Simulation summary

Q: What does PET-OMAD-S (machine-learned potential) give for ordered TaSi1.5Ge0.5 in Amm2?
A: The bulk modulus is 168 GPa.

Task: estimate the PET-MAD-S 1.6+D3(BJ) (machine-learned potential) result for Hf4SSe6Te in Pm.
Answer: bulk modulus 32 GPa

Task: estimate the SevenNet-l3i5 (machine-learned potential) result for the hafnium tantalum carbide Hf2Ta3C5 in R-3m.
Answer: bulk modulus 292 GPa

Task: estimate the PET-MAD-S 1.6 (machine-learned potential) result for Ta4CN in P312.
Answer: bulk modulus 254 GPa

Task: estimate the SevenNet-l3i5 (machine-learned potential) result for the lead tantalum tin oxide Pb2TaSnO6 in P4/mmm.
Answer: bulk modulus 97 GPa

Task: estimate the GFN1-xTB (tight binding) result for SnGe7Si4 in P3m1.
Answer: bulk modulus 70 GPa

Task: estimate the PET-MAD-S 1.6+D3(BJ) (machine-learned potential) result for YSc2InN4 in Cccm.
Answer: bulk modulus 180 GPa

Task: estimate the GGA-PBEsol result for ordered SnS0.25Se0.75 in Pmmm.
Answer: bulk modulus 57 GPa

Task: estimate the SevenNet-l3i5 (machine-learned potential) result for ordered GaAs0.5Sb0.5 in P3m1.
Answer: bulk modulus 44 GPa

Q: What does MACE-MPA-0 (machine-learned potential) give for AlIn5P4As2 in Cm?
A: The bulk modulus is 68 GPa.

Task: estimate the PET-OMat-S (machine-learned potential) result for BaK3Se2Br in P4/mmm.
Answer: bulk modulus 20 GPa

Task: estimate the PET-OMat-S (machine-learned potential) result for the lanthanum manganese aluminum oxide La2MnAlO6 in P4/mmm.
Answer: bulk modulus 164 GPa